DFT results

Within r2SCAN meta-GGA, Cu3NiV4O14 in P1, No. 1 (remark: doubtful: two programs disagree under PBEsol) is found to have a mixing energy relative to Cu2V2O7 and Ni2V2O7 in the C2/c structure of 0.676 meV/atom.